{"formula": "CHCN* dissociation into CH* and CN* on the Hf/N-terminated HfN(100) surface", "xc": "rev-vdW-DF2", "remark": "the barrier may be too low, as DFT didn't follow the whole path", "C···C distance in the TS, breaking bond [Å]": 2.16, "magnitude of the imaginary vibrational wavenumber at the saddle point, slab kept rigid [cm-1]": 270, "net atomic Bader charges summed over the adsorbate in the transition state [e]": -1.79, "change in forward activation energy on including zero-point energy [eV]": -0.10}
{"formula": "CHCHCCHCCH(ads) → CHCCHCCH(ads) + CH(ads) on Ir(100)", "xc": "rev-vdW-DF2", "C···C distance in the TS, breaking bond [Å]": 2.05, "magnitude of the imaginary vibrational wavenumber at the saddle point, slab kept rigid [cm-1]": 350, "net atomic Bader charges summed over the adsorbate in the transition state [e]": -0.91, "change in forward activation energy on including zero-point energy [eV]": -0.06}